First-principles data

[r2SCAN] Pr₃NbO₄Cl₆ [P6₃/m], (101̄0)-oriented surface, top layer Cl, then Cl, from the bulk band edges (remark: 4f levels left out): ionization potential = 8.70 eV
[r2SCAN] LuNiO3 [P21/c], (001) surface, ending in half a plane of O over Ni, from the bulk band edges: ionization potential = 5.60 eV
[r2SCAN] Y₃BiO₃ [C2/m], (100)-oriented surface, top layer O, then YBi, from the bulk band edges: ionization potential = 2.59 eV
[HSE06] K₆MgO₄ [P6₃mc], (213̄0)-oriented surface, top layer K, then K (out of KMgO), K, half a plane of O, half a plane of O, 2 K, half a plane of O, MgO (out of KMgO) and K, from the bulk band edges (remark: The ionisation energy lies outside the usual range, so it may be wrong): ionization potential = 2.22 eV
[r2SCAN] AgCd₂GaS₄ [I4̄2m], (110)-oriented surface, top layer S, then 2 Cd, from the bulk band edges: ionization potential = 6.11 eV
[r2SCAN] orthorhombic barium silicide, (100)-oriented surface, top layer Ba, then Si, Ba and 3 Si, from the bulk band edges: ionization potential = 3.44 eV
[r2SCAN+U] CrTiMoO₆ [P4₂nm], (210)-oriented surface, top layer 3 O, then CrTiMo, from the bulk band edges: ionization potential = 6.68 eV
[HSE06] Ga₂SnO₄ [Ama2], (120)-oriented surface, top layer half a plane of O, then O and Ga, from the bulk band edges: ionization potential = 7.19 eV